{"formula": "Pd4Te3S5", "sg": "R3", "xc": "DFT-PBE", "DOS within ~0.4 eV of E_F [states/eV per atom]": 0.527}
{"formula": "hafnium zirconium oxide HfZr₃O₈", "sg": "#25", "case": "Bi-for-Zr substitution (site 2 of 2), 1 in every 6 substituted", "xc": "DFT-PBEsol", "cell length a [Å]": 3.614, "lattice constant b [Å]": 7.213, "c-axis lattice parameter [Å]": 5.228, "mean dopant–neighbour distance over the 4 closest atoms [Å]": 2.195, "ΔV_atom/V_atom [%]": 3.063}
{"formula": "hafnium zirconium nitride HfZr₂N₃", "sg": "#139", "case": "(001) surface, 20.6 Å thick film", "xc": "rev-vdW-DF2", "vacuum work function [eV]": 2.37}
{"formula": "Li-Hg compound LiHg₃", "sg": "#194", "case": "Mg-for-Li substitution, doped at 1 in 6, biaxially strained by +1.2% in the (0001) plane", "xc": "DFT-PBEsol", "DOS within ~0.4 eV of E_F [states/eV per atom]": 0.283}
{"formula": "Fe-Co-Au compound Fe₂CoAu", "sg": "#47", "xc": "EAM (force field)", "remark": "doubtful: it relaxed to a cell whose proportions differ from the given one's by over 8%; without LO-TO splitting", "highest optical phonon frequency at Γ [cm^-1]": 244}
{"formula": "Ba2ZrTiO6", "sg": "P4/mmm", "xc": "DFT (LDA)", "remark": "doubtful: it includes the strain energy of another functional's geometry", "formation energy from the elements [eV atom⁻¹]": -3.56}
{"formula": "strontium manganese arsenide SrMn₂As₂", "sg": "#164", "case": "(112̄0) surface, 4.0 Å thick film", "xc": "DFT-PBE", "remark": "not the ground state", "vacuum work function [eV]": 3.39}
{"formula": "ScGe2SbSe5", "sg": "P3m1", "xc": "rev-vdW-DF2", "cell length a [Å]": 3.954, "c-axis lattice parameter [Å]": 15.95, "mass density [g/cc]": 5.434, "mean distance to the closest neighbouring atom [Å]": 2.737, "average layer spacing d_avg [Å]": 15.95}
{"formula": "MoWSeTe₃", "sg": "#6", "xc": "rev-vdW-DF2", "formation energy from the elements [eV atom⁻¹]": -0.26}
{"formula": "tin lead oxide SnPbO₂", "sg": "#129", "xc": "hybrid DFT (HSE06)", "theoretical largest gap near E_F [eV]": 1.135, "theoretical HOMO-LUMO energy gap ΔE_HL [eV]": 1.135}
{"formula": "gallium aluminum oxide GaAlO₃", "sg": "#148", "case": "(0001) surface, 8.9 Å thick film", "xc": "DFT-PBEsol", "electron affinity [eV]": 3.06}
{"formula": "cobalt nickel silicide Co₂NiSi₆", "sg": "#164", "case": "(112̄0) surface, 7.5 Å thick film", "xc": "DFT (LDA)", "DOS within ~0.2 eV of E_F [states/eV per atom]": 0.533}
{"formula": "corundum-type gallium oxide", "case": "N-for-O substitution, x_N = 16.7%", "xc": "HSE06@PBE", "remark": "doubtful", "theoretical largest gap near E_F [eV]": 1.846, "lab value": "undoped Ga2O3 (α, corundum, R-3c): band gap 5.1 eV"}
{"formula": "cobalt nickel germanide CoNiGe₂", "sg": "#26", "case": "(010) surface, 11.9 Å thick film", "xc": "rev-vdW-DF2", "vacuum work function [eV]": 4.64}
{"formula": "hafnium zirconium titanium nitride HfZrTiN₃", "sg": "#156", "case": "Mn-for-Ti substitution, 1 in every 4 substituted", "xc": "DFT-PBE", "remark": "doubtful", "DOS within ~0.4 eV of E_F [states/eV per atom]": 0.388}
{"formula": "FeGa₃ (iron trigallide)", "sg": "#136", "case": "(001) surface, 13.2 Å thick film", "xc": "DFT-PBE", "remark": "doubtful", "mean distance to the closest neighbouring atom [Å]": 2.403, "vertical distance between the film's topmost and bottommost nuclei [Å]": 12.97, "min. internuclear distance [Å]": 2.332}
{"formula": "W2MoGeSi5", "sg": "Cm", "case": "(010) surface, 9.1 Å film", "xc": "DFT (r2SCAN)", "surface energy [J/m²]": 2.28}
{"formula": "HfZrO₄ (HZO)", "sg": "#59", "case": "neutral Zr on the Hf site, 48 atoms/cell", "xc": "DFT-PBE", "average outward movement of the atoms coordinating the defect site [Å]": 0.006, "largest displacement magnitude among host-lattice atoms [Å]": 0.011}
{"formula": "InSb (indium antimonide)", "sg": "#59", "xc": "r2SCAN+D3(BJ)", "DOS within ~0.2 eV of E_F [states/eV per atom]": 0.589, "average Fermi velocity [10⁵ m/s]": 8.108}
{"formula": "PtSeTe", "sg": "#156", "case": "two-dimensional crystal, 1-layer slab", "xc": "PBE+D3(BJ)", "theoretical E_gap [eV]": 0.95}
{"formula": "orthorhombic NiTiSi", "sg": "#62", "case": "(010) surface, 7.3 Å thick film", "xc": "DFT-PBEsol", "DOS within ~0.2 eV of E_F [states/eV per atom]": 1.046}
{"formula": "MoWSe₃Te", "sg": "#156", "case": "neutral Te on the Se site (site 3 of 3), 24-atom supercell, elemental reference states", "xc": "PET-MAD-S 1.6+D3(BJ) (machine-learned potential)", "E_f [eV]": 0.73}
{"formula": "MoSTe", "sg": "Cm", "case": "sheet, 1 layer", "xc": "PET-MAD-S 1.6+D3(BJ) (machine-learned potential)", "formation energy from the elements [eV atom⁻¹]": -0.57}
{"formula": "WGeSi", "sg": "#123", "case": "(110) surface, 9.2 Å thick film", "xc": "WC", "remark": "doubtful: it includes the strain energy of another functional's geometry", "surface energy [J/m²]": 2.15}
{"formula": "titanium germanide Ti₅Ge₃", "sg": "#193", "case": "neutral Ti-site vacancy (8-fold site), supercell size: 32 atoms, chemical potential limit: Ge-rich", "xc": "DFT-PBEsol", "E_f [eV]": 1.31}
{"formula": "Ru", "sg": "Fm-3m", "xc": "DFT-PBE", "DOS within ~0.2 eV of E_F [states/eV per atom]": 1.040, "average Fermi velocity [10⁵ m/s]": 7.076}
{"formula": "GeSe2", "sg": "Fdd2", "case": "(010) surface, 15.5 Å film", "xc": "PBE+D3", "valence band maximum below the vacuum level [eV]": 5.75}
{"formula": "zirconium vanadium cobalt silicide ZrVCo₂Si₂", "sg": "#31", "xc": "DFT (LDA)", "DOS within ~0.4 eV of E_F [states/eV per atom]": 0.831}
{"formula": "barium copper fluoride BaCuF₄", "sg": "#36", "case": "neutral F-site vacancy (site 1 of 4), 24 atoms/cell", "xc": "DFT-PBEsol", "average outward movement of the atoms coordinating the defect site [Å]": -0.134, "largest displacement magnitude among host-lattice atoms [Å]": 0.433}
{"formula": "molybdenum silicide MoSi", "sg": "#198", "case": "(001) surface, 4.8 Å thick film", "xc": "DFT-PBEsol", "mean distance to the closest neighbouring atom [Å]": 2.454, "vertical distance between the film's topmost and bottommost nuclei [Å]": 2.962, "min. internuclear distance [Å]": 2.450}
{"formula": "B1 silver chloride", "case": "(001) surface, 11.2 Å thick film", "xc": "DFT (LDA)", "electron affinity [eV]": 5.21, "lab value": "AgCl (Fm-3m): electron affinity 3 eV"}
{"formula": "SnSi₅C₃Ge₃", "sg": "#1", "xc": "DFT-PBEsol", "DOS within ~0.4 eV of E_F [states/eV per atom]": 0.111}